According to GGA-PBEsol, niobium(V) oxide (Fdd2, #43) has a wavenumber of the lowest-lying optical phonon at the Brillouin zone centre (negative if imaginary) of 24.83 cm^-1, a ⟨ε<sub>∞</sub>⟩ of 2.744 and a mean long-wavelength refractive index of 1.657. Experiment gives Nb2O5 (B, C2/c) a refractive index of 2.64 (at 632.8 nm).
At the HSE level, the hafnium cobalt boride HfCo<sub>3</sub>B (Pm-3m, #221) shows a wavenumber of the lowest-lying optical phonon at the Brillouin zone centre (negative if imaginary) of 140.6 cm^-1.
According to HSE06+D3, SiSe2 (Ibam) (at 2 GPa) has a wavenumber of the lowest-lying optical phonon at the Brillouin zone centre (negative if imaginary) of 65.22 cm^-1.
At the r²SCAN level, chalcopyrite copper indium sulfide (I-42d, #122) (ε<sub>biax</sub> = -3% in the (100) plane) shows a wavenumber of the lowest-lying optical phonon at the Brillouin zone centre (negative if imaginary) of 67.26 cm^-1.
At the MACE-MPA-0 (machine-learned potential) level, YW2B6 (P6/mmm) shows a wavenumber of the lowest-lying optical phonon at the Brillouin zone centre (negative if imaginary) of 73.45 cm^-1.
At the AM05 level, RbBrF2 (P63/mmc) (-1% biaxial strain in the (0001) plane) shows a wavenumber of the lowest-lying optical phonon at the Brillouin zone centre (negative if imaginary) of 12.68 cm^-1.
At the r²SCAN level, Mg<sub>3</sub>Te<sub>2</sub>Se (Immm, #71) shows a wavenumber of the lowest-lying optical phonon at the Brillouin zone centre (negative if imaginary) of 47.99 cm^-1.
At the MACE-MPA-0 (machine-learned potential) level, Sc<sub>5</sub>BN<sub>6</sub> (P2/m, #10) shows a wavenumber of the lowest-lying optical phonon at the Brillouin zone centre (negative if imaginary) of -666.3 cm^-1.